Crystal  Space group  Case  Method  Mean distance from Sr to its 12 nearest neighbours [Å]
Ba1 O6 Sr1 Ti2  No. 25  1 + 1 superlattice  DFT-PBE  2.802